Computed values

Crystal & Symmetry & Case & Theory & Remark & Result \\
\hline
Ba2MgMnO6 & Fm-3m & - & HSE06 & - & computed energy band gap 0.00 eV \\
In$_2$SnTe & I$\bar{4}$2d & - & SevenNet-l3i5 (machine-learned potential) & without LO-TO splitting & highest optical phonon frequency at Γ 181 cm-1 \\
MgCd5S4Te2 & P3m1 & - & BEEF-vdW & - & formation energy -0.67 eV atom⁻¹ \\
Rh2ZnPtBi8 & I4/mmm & - & OFR2 & - & DOS near E$_F$ (about ±0.4 eV) 0.359 states/eV per atom \\
TaTi$_5$Co$_2$ & P$\bar{4}$m2 & - & r2SCAN-L & - & DOS near E$_F$ (about ±0.2 eV) 1.359 states/eV per atom \\
In$_3$Al$_3$P$_4$As$_2$ & P3m1 & - & HSE06 & - & V/N 23.7 Å^3/atom \\
Zr$_4$CrAlN$_2$ & P$\bar{6}$m2 & - & HSE06 & doubtful & computed energy band gap 0.00 eV \\
MgSb$_4$O$_8$ & P$\bar{1}$ & - & r2SCAN & - & formation energy -1.55 eV atom⁻¹ \\
ordered In$_{0.5}$Ga$_{0.5}$Te & P3m1 & - & LDA & - & V/N 31.7 Å^3/atom \\
GdCo$_2$Ge$_2$ & I4/mmm & +1.5% shear, axes [001] and [100] & PBEsol & - & avg. NN distance r$_{NN}$ 2.449 Å; minimum first-shell distance around Gd 3.037 Å; distance from gadolinium to the furthest atom in its first coordination sphere 3.218 Å \\
Au$_3$NbSe$_3$Te & R3m & - & r2SCAN & - & m$_h$* (harmonic average over directions) 0.394 m_0; median ħω of optical transitions 3.682 eV \\
WC-type ZrTe & - & - & PET-OMAD-S (machine-learned potential) & - & Hill-averaged shear modulus G$_H$ 64.27 GPa; Young's modulus (Voigt–Reuss–Hill average) 158.7 GPa; C11 144.3 GPa; C12 52.17 GPa; C13 81.11 GPa; C33 210.5 GPa \\
BaCu$_2$Si & R3m & - & vdW-DF2 & doubtful: it includes the strain energy of another functional's geometry & formation energy -0.16 eV atom⁻¹ \\
Zn$_3$Se$_2$Te & I$\bar{4}$m2 & - & PET-MAD-S 1.6 (machine-learned potential) & - & bulk modulus B$_0$ 55 GPa \\
PdCu$_2$Ag & P4/mmm & - & HSE12s & - & V/N 14.2 Å^3/atom \\
Mg3CdHgSeTe4 & Cm & - & r2SCAN & - & V/N 33.0 Å^3/atom \\